Simulation summary

crystal  symmetry  system  functional  remark  result
NH4At  No. 44  -1% isotropic strain within the (001) plane  DFT (r2SCAN)  -  softest optical mode frequency at q = 0 (negative if unstable) -114.7 cm-1; average high-frequency dielectric constant 3.103; polarization-averaged long-wavelength refractive index 1.762
Zr2CuAs4  No. 115  +0.75% isotropic strain within the (001) plane  DFT-PBEsol  -  V/N 18 Å3/atom
YScIn2N4  No. 99  -  DFT-PBEsol  without LO-TO splitting  top zone-centre optical mode 608 cm-1
TiVSi  No. 129  -  HISS  -  theoretical bandgap energy 0.0 eV